Simulation summary

When a dilute Co dopant in Ta3GaC in Cmcm is calculated with PBEsol, the Ga-site substitutional solution enthalpy of Co is 0.42 eV, the solution energy of Co on the Ga site at saturation is 1.28 eV and the volume change per Co atom substituting for Ga is -3.0 Å^3.